octafluorocyclobutane adsorbed on 4H-SiC(0001), with one H on each top Si atom (coverage 1.02 per nm², intact) was studied in r²SCAN+rVV10, where its adsorption-induced deformation energy of the surface equals 0.00 eV, its deformation energy of the adsorbate equals 0.00 eV, its adsorbate-slab interaction energy, excluding deformation energies equals -0.26 eV and its nonlocal correlation contribution to the adsorption energy (dispersion) equals -0.23 eV.
Within r²SCAN+rVV10, SiMe3F adsorbed on amorphous HfO2 with 6.7 OH per nm² (coverage 0.84 per nm², intact) (remark: one small patch, and a learned potential made the glass) is found to have an adsorption-induced deformation energy of the surface of 0.11 eV, a deformation energy of the adsorbate of 0.08 eV, an adsorbate-slab interaction energy, excluding deformation energies of -1.08 eV and a nonlocal correlation contribution to the adsorption energy (dispersion) of -0.42 eV.
SiH4 adsorbed on hydroxylated α-Al2O3(0001), with 15.3 bridging OH per nm² (coverage 0.73 per nm², intact) was studied in r²SCAN+rVV10, where its adsorption-induced deformation energy of the surface equals 0.00 eV, its deformation energy of the adsorbate equals 0.01 eV, its adsorbate-slab interaction energy, excluding deformation energies equals -0.31 eV, its nonlocal correlation contribution to the adsorption energy (dispersion) equals -0.15 eV, its ΔE$_{ZPE}$ on adsorption equals 0.05 eV and its highest harmonic vibrational frequency of the adsorbate equals 2249 cm-1.
SiMe3(NMe2) adsorbed on bare CoSi2(111), ending in a Si-Co-Si trilayer (molecular adsorption, coverage 0.91 nm⁻²) was studied in r²SCAN+rVV10, where its adsorption-induced deformation energy of the surface equals 0.14 eV, its deformation energy of the adsorbate equals 0.43 eV, its adsorbate-slab interaction energy, excluding deformation energies equals -1.68 eV and its nonlocal correlation contribution to the adsorption energy (dispersion) equals -0.58 eV.
trimethylsiloxy-functionalized α-cristobalite SiO$_2$(101) (2.4 OSiMe3 and 2.4 OH per nm²) with adsorbed Si$_2$Cl$_6$ (molecular adsorption, coverage 0.61 nm⁻²) was studied in r²SCAN+rVV10 (remark: distant slab atoms move, so it may depend on the cell's size; one of several forms of this termination), where its adsorption-induced deformation energy of the surface equals 0.03 eV, its deformation energy of the adsorbate equals 0.04 eV, its adsorbate-slab interaction energy, excluding deformation energies equals -0.57 eV and its nonlocal correlation contribution to the adsorption energy (dispersion) equals -0.45 eV.
ethanol on the clean W(110) surface (molecular adsorption, coverage 0.88 nm⁻²) was studied in r²SCAN+rVV10, where its adsorption-induced deformation energy of the surface equals 0.11 eV, its deformation energy of the adsorbate equals 0.05 eV, its adsorbate-slab interaction energy, excluding deformation energies equals -1.30 eV and its nonlocal correlation contribution to the adsorption energy (dispersion) equals -0.31 eV.
NMe3 adsorbed on bare Rh(111) (molecular adsorption, coverage 1.01 nm⁻²) was studied in r²SCAN+rVV10, where its adsorption-induced deformation energy of the surface equals 0.12 eV, its deformation energy of the adsorbate equals 0.06 eV, its adsorbate-slab interaction energy, excluding deformation energies equals -1.77 eV and its nonlocal correlation contribution to the adsorption energy (dispersion) equals -0.51 eV.
Within r²SCAN+rVV10, CpH adsorbed on Ru(0001), with a quarter layer of O in hcp hollows (2×2) (molecular adsorption, coverage 0.99 nm⁻²) (remark: a bond of the surface opens) is found to have an adsorption-induced deformation energy of the surface of 1.39 eV, a deformation energy of the adsorbate of 2.53 eV, an adsorbate-slab interaction energy, excluding deformation energies of -5.41 eV and a nonlocal correlation contribution to the adsorption energy (dispersion) of -0.63 eV.